Calculated properties

ZrRuNiIn (1 1 0) surface (space group F-43m), film thickness 6.7 Å; hybrid DFT (HSE06) (remark: doubtful: it includes the strain energy of another functional's geometry); surface energy 1.7 J/m²